First-principles data

formula  system  functional  remark  (1+/0) donor level above the valence band [eV]  donor ionization energy (1+/0) [eV]
amorphous In2O3  Y on In's site, mean over sites  hybrid DFT (HSE06)  this method failed its lab check; a learned potential made the glass; the carrier often lies away from the defect  0.63  1.49